First-principles data

The (1 1 0) facet of Li2MgSnSe4 [No. 39] was studied in r2SCAN+rVV10, where its E_surf equals 0.57 J m⁻².
The (1 0 9) facet of Ni2Pd4Pt3 [No. 107] was studied in DFT (r2SCAN), where its E_surf equals 1.68 J m⁻².
Within DFT (r2SCAN), the (0001) facet of PtW2N3 [No. 187] is found to have an E_surf of 2.56 J m⁻².
The (1 1 1) facet of Fe15Rh8B6 [No. 225] was studied in DFT (r2SCAN), where its E_surf equals 2.24 J m⁻².
Within r2SCAN+rVV10, the (11-20) facet of Zn26SnTe27 [No. 156] is found to have an E_surf of 0.39 J m⁻².
Within r2SCAN+rVV10, the (111) surface of Hg10GeTcSe4S8 [P1] is found to have an E_surf of 0.30 J m⁻².
The (10-11) facet of Cr3Nb9S16 [No. 174] was studied in DFT (r2SCAN), where its E_surf equals 0.80 J m⁻².
Within DFT (r2SCAN), the (0 1 0) facet of Tb2TeS2 [No. 71] is found to have an E_surf of 0.44 J m⁻².
Within DFT (r2SCAN), the (001) surface of MoB [Pnma] is found to have an E_surf of 3.12 J m⁻².
The (20-1) surface of La3Pd4Zn7 [C2/m] was studied in DFT (r2SCAN), where its E_surf equals 1.01 J m⁻².
Within DFT (r2SCAN), the (2 0 1) facet of ordered Ba0.75Sr2.25BiI1.5Br1.5 [No. 123] is found to have an E_surf of 0.29 J m⁻².
Within DFT (r2SCAN), the (2 2 1) facet of Cd3GeTe4 [No. 215] (remark: may be polar) is found to have an E_surf of 0.28 J m⁻².
Within r2SCAN+U, the (111) surface of NiNb2O6 [Pbcn] is found to have an E_surf of 1.17 J m⁻².
Within DFT (r2SCAN), the (1 -3 2) facet of Sc13Ru7IrPt6Si [No. 1] is found to have an E_surf of 1.90 J m⁻².
The (1 1 1) facet of ordered TlCd1.5Zn0.5O5B [No. 55] was studied in DFT (r2SCAN), where its E_surf equals 0.82 J m⁻².
The (10-10) surface of ReCo [P-6m2] was studied in DFT (r2SCAN), where its E_surf equals 2.89 J m⁻².
The (031) surface of Hf3GeSi5 [F222] was studied in DFT (r2SCAN), where its E_surf equals 1.73 J m⁻².
Within r2SCAN+rVV10, the (3 3 1) facet of Ru2ZnSn [No. 225] is found to have an E_surf of 2.18 J m⁻².
Within DFT (r2SCAN), the (11-21) facet of Hf2Mo3N6 [No. 193] is found to have an E_surf of 1.74 J m⁻².
Within r2SCAN+U, the (1 0 0) facet of K2Ni2Si2O7 [No. 12] is found to have an E_surf of 0.49 J m⁻².
Within DFT (r2SCAN), the (11-22) surface of Mn2C [P-31m] is found to have an E_surf of 1.90 J m⁻².
The (3 0 1) facet of MoZn3In8Sn4Sb15Se [No. 8] was studied in r2SCAN+rVV10, where its E_surf equals 0.56 J m⁻².
Within DFT (r2SCAN), the (0 0 1) facet of orthorhombic CaSnO3 is found to have an E_surf of 1.39 J m⁻².
Within DFT (r2SCAN), the (10-10) facet of Pd3AgSn4 [No. 194] is found to have an E_surf of 0.92 J m⁻².
The (10-12) facet of Rb2Hf3Te7 [No. 176] was studied in r2SCAN+rVV10 (remark: perhaps lowered by a distortion), where its E_surf equals 0.40 J m⁻².
The (01-13) surface of Ga2SiS2 [P-3m1] was studied in r2SCAN+D4, where its E_surf equals 0.97 J m⁻².
The (1 1 0) facet of Lu2Mg2Ga2HfGeO12 [No. 73] was studied in DFT (r2SCAN) (remark: may be polar), where its E_surf equals 1.73 J m⁻².
Within DFT (r2SCAN), the (2 1 1) facet of TaW2Mo [No. 225] is found to have an E_surf of 3.51 J m⁻².
Within DFT (r2SCAN), the (1 0 3) facet of ScTi5N3 [No. 74] is found to have an E_surf of 2.03 J m⁻².
The (10-11) facet of YO [No. 166] was studied in r2SCAN+rVV10, where its E_surf equals 1.25 J m⁻².
The (210) surface of NiGeTe [P213] (no spin) was studied in DFT (r2SCAN), where its E_surf equals 0.65 J m⁻².
The (1 0 2) facet of AcWO4Cl [No. 14] was studied in DFT (r2SCAN) (remark: perhaps lowered by a distortion), where its E_surf equals 0.47 J m⁻².